With RPBE//rev-vdW-DF2, we obtain for isomerization of the cyclic adsorbate cyclo[CCCHCHCH]* to ring-opened CCHCHCHC* on Rh(211) an energy barrier for the surface reaction from the adsorbed initial state of 0.36 eV.
With RPBE//rev-vdW-DF2, we obtain for the reaction Ru(chd)(CO)3* → Ru(cyclo[CH2CHCHCHCHCH])(CO)3* + H* on Ru(0001) precovered with 5.0 O per nm² (1.59 nm² cell, chd: 1,3-cyclohexadiene) (remark: the barrier may be too high, as the path starts above the reactants' lowest state) an energy barrier for the surface reaction from the adsorbed initial state of 1.20 eV and an apparent activation barrier, referenced to the gas-phase reactant of 0.93 eV.
With r²SCAN+rVV10//rev-vdW-DF2, we obtain for the decomposition of adsorbed SiHCl2 to adsorbed SiHCl and adsorbed Cl on the silicon-terminated (10-11) face of hexagonal MoSi2 (remark: the same calculation in rev-vdW-DF2 missed its lab check) an energy barrier for the surface reaction from the adsorbed initial state of 0.06 eV.
Calculations on cyclo[CCH(O)CHCH2CHCH]* → cyclo[CCH(O)CHCHCHCH]* + H* on Ir(211) with rev-vdW-DF2 (remark: this method missed its lab check) yield an energy barrier for the surface reaction from the adsorbed initial state of 0.60 eV.